At the r²SCAN+rVV10 level, monoclinic Rb2Cd2PdBr8 in C2/m, monoclinic shows an electron band mass of 2.60 m0.

According to r²SCAN, orthorhombic CsSr2NpO5 in Immm, orthorhombic has an electron band mass of 30.00 m0.

At the r²SCAN+rVV10 level, NH4HS2O7 in P21/c shows an electron band mass of 0.62 m0.

According to r²SCAN, MgCdSi2P4 in I-4 has an electron band mass of 0.40 m0.

According to r²SCAN+rVV10, trigonal CsNaPtCl6 in P312, trigonal has an electron band mass of 7.70 m0.

According to r²SCAN, tetragonal NdMnSbO in P4/nmm, tetragonal has an electron band mass of 2.40 m0.

At the r²SCAN+rVV10 level, orthorhombic Ba2YGaTe5 in Cmc21, orthorhombic shows an electron band mass of 0.26 m0.

At the r²SCAN+rVV10 level, triclinic C11H9N5OS in P-1, triclinic shows an electron band mass of 9.20 m0.

According to r²SCAN+rVV10, Ca2YbSb2 in P-3m1 has an electron band mass of 0.48 m0.

At the r²SCAN+rVV10 level, orthorhombic NH4PH2S2 in Cmme, orthorhombic shows an electron band mass of 0.52 m0.

According to r²SCAN+rVV10, Rb3ErY2S6 in C2/m has an electron band mass of 0.55 m0.

At the r²SCAN+U+rVV10 level, BaAg2MnBr8 in P-1 shows an electron band mass of 1.90 m0.